Calculated properties

Within r²SCAN+rVV10, the ligand transfer O* + CCl4 → O-CCl3* + Cl*, which hands Cl to a top Ti atom (originally bonded to 5 O) on bare anatase TiO2(101) (1.55 nm² cell) (remark: the saddle may be that of another motion) is found to have a Bader atomic charge of the reacting titanium atom in the transition-state structure of 2.32 e, a Bader atomic charge of the reacting oxygen atom in the transition-state structure of -1.08 e, a Bader atomic charge of the reacting carbon atom in the transition-state structure of 0.49 e and a Bader atomic charge of the reacting chlorine atom in the transition-state structure of -0.66 e.